TiWCo5Pt (#25) by PBEsol → incompressibility 274 GPa
VW (#65) by r²SCAN → incompressibility 256 GPa
MgTl2CdF6 (P4/mmm) by GAM → incompressibility 59 GPa
Lu2ScInN (#123) by PET-OMat-S (machine-learned potential) → incompressibility 97 GPa
Mn2Fe2Ni3 (#44) by MACE-MPA-0 (machine-learned potential) → incompressibility 137 GPa
PtTeSe4 (#12) by r2SCAN+rVV10 → incompressibility 35 GPa
Mg2La2Sb2As (#139) by MACE-MPA-0 (machine-learned potential) → incompressibility 52 GPa
Mn2Ni5Si (#55) by MACE-MPA-0 (machine-learned potential) → incompressibility 181 GPa
Cd6Au (#148) by PBEsol → incompressibility 53 GPa
Ti3Mo2Cu (#164) by EAM (force field) → incompressibility 137 GPa
Cu3CS4 (I-42m) by PET-OMat-S (machine-learned potential) → incompressibility 98 GPa
Pd3InSn2 (#191), on the lattice of Ni3InSn2 by MACE-MPA-0 (machine-learned potential) → incompressibility 248 GPa